Calculated properties

We ran DFT-HSE06 on an isolated sheet of GeO and found that its E_vac − E_CBM is 2.91 eV. When an isolated sheet of WO₂ is calculated with DFT-PBEsol, the E_vac − E_CBM is 4.96 eV. When an isolated sheet of ordered HfSe₀.₇₅S₁.₂₅ is calculated with revTPSS, the E_vac − E_CBM is 5.19 eV. We ran DFT-PBE on an isolated sheet of Bi₂Se₂Te (+2% in-plane biaxial strain) and found that its E_vac − E_CBM is 5.08 eV. When an isolated sheet of InS is calculated with PBE+SOC, the E_vac − E_CBM is 4.37 eV. We ran DFT-r2SCAN on an isolated sheet of ordered In₀.₅Ga₀.₅Se (remark: doubtful) and found that its E_vac − E_CBM is 4.35 eV. When an isolated sheet of Sb₂SeTe₂ (uniaxial ε = +0.75% along the shortest lattice translation) is calculated with PBE0@PBE (remark: doubtful), the E_vac − E_CBM is 3.85 eV. When a sheet of SnS is calculated with DFT-PBE, the E_vac − E_CBM is 3.47 eV. We ran DFT-PBEsol on an isolated sheet of GeSe (+1.5% in-plane biaxial strain) and found that its E_vac − E_CBM is 3.53 eV. When a sheet of Bi3SbTe6 (+1% uniaxial strain along a shortest lattice vector) is calculated with DFT-PBEsol, the E_vac − E_CBM is 4.50 eV. We ran PBE+D2 on an isolated sheet of H₂MnO₂ (+2% in-plane biaxial strain) and found that its E_vac − E_CBM is 1.82 eV. We ran DFT-PBE on an isolated sheet of Sb₂S₃ (εxx = +1.6%, other strain components zero, x ∥ shortest lattice vector) and found that its E_vac − E_CBM is 5.32 eV. We ran PBEsol+SOC on an isolated sheet of GaSe and found that its E_vac − E_CBM is 3.74 eV. When an isolated sheet of GaS is calculated with DFT-r2SCAN, the E_vac − E_CBM is 3.56 eV. We ran DFT-r2SCAN on an isolated sheet of MoSTe (remark: doubtful) and found that its E_vac − E_CBM is 4.84 eV. We ran WC on a sheet of WS2 and found that its E_vac − E_CBM is 3.80 eV. When a sheet of Ge2SSe is calculated with DFT-PBE, the E_vac − E_CBM is 3.26 eV. When an isolated sheet of ordered SnS₀.₅Se₀.₅ (uniaxial strain of +1.6% in the sheet plane, transverse to the shortest primitive vector) is calculated with LAK, the E_vac − E_CBM is 3.08 eV. When a sheet of HfSSe (+1.6% uniaxial strain along a shortest lattice vector) is calculated with DFT-PBEsol (remark: doubtful), the E_vac − E_CBM is 5.01 eV. We ran DFT-PBE on an isolated sheet of B₂PN and found that its E_vac − E_CBM is 3.18 eV. When a sheet of TlI (+1% biaxial strain in its plane) is calculated with DFT-PBEsol, the E_vac − E_CBM is 2.66 eV. When an isolated sheet of In₂AlGaSe₂Te₂ is calculated with DFT-PBE (remark: doubtful), the E_vac − E_CBM is 4.35 eV. We ran DFT-PBEsol on an isolated sheet of Bi₃SbSe₆ and found that its E_vac − E_CBM is 5.10 eV. We ran DFT (LDA) on an isolated sheet of Sc₂Ge₂Se₅ (+2% in-plane biaxial strain) and found that its E_vac − E_CBM is 5.31 eV. When an isolated sheet of Sb₂OS₂ (uniaxially strained in-plane by +4.8%, normal to a shortest lattice vector, remaining dimensions unchanged) is calculated with DFT-HSE06, the E_vac − E_CBM is 3.17 eV. When a sheet of Ga3TeSeS is calculated with DFT-r2SCAN, the E_vac − E_CBM is 3.70 eV. When an isolated sheet of MoTe₂ is calculated with DFT-PBEsol, the E_vac − E_CBM is 3.71 eV. We ran revPBE+D3 on an isolated sheet of SnSb₂Te₄ (+1.5% in-plane biaxial strain) and found that its E_vac − E_CBM is 4.15 eV. When an isolated sheet of Bi₂Se₃ is calculated with DFT-PBE, the E_vac − E_CBM is 5.27 eV. We ran DFT-PBE on an isolated sheet of Sn₃Se₄S₂ (uniaxial strain of -1% in the sheet plane, transverse to the shortest primitive vector) and found that its E_vac − E_CBM is 5.25 eV. We ran DFT-PBEsol on a sheet of Sn4Se4TeS3 (on the lattice of Zr4Se4TeS3) and found that its E_vac − E_CBM is 5.21 eV. We ran DFT-PBEsol on an isolated sheet of AlNbAs₂Br₂ (-0.8% in-plane biaxial strain) (remark: doubtful) and found that its E_vac − E_CBM is 4.88 eV.